First-principles data

At the r²SCAN level, indium on the hafnium site near the interface of a-HfO2 on a-In3GaZn2O8 (distance to interface 1 = 0.0 Å, in a-In3GaZn2O8, O coordination number 6) (remark: one site in one model; a metastable level in HSE06; the glass itself may hold the carrier; involves a charge at which the stack's own anions bond to each other; the same calculation in HSE06 missed its lab check) shows a Fermi level above the amorphous In3GaZn2O8 VBM at which charge states +1 and 0 have equal formation energy of 0.46 eV.

At the HISS level, C on O's site near the interface of amorphous Al2O3 on amorphous In3GaZn2O8 (0.3 Å into the amorphous Al2O3 from interface 1) (remark: one site in one model; a metastable level in HSE06; the same calculation in HSE06 missed its lab check) shows a Fermi level above the amorphous In3GaZn2O8 VBM at which charge states -1 and -2 have equal formation energy of 2.58 eV.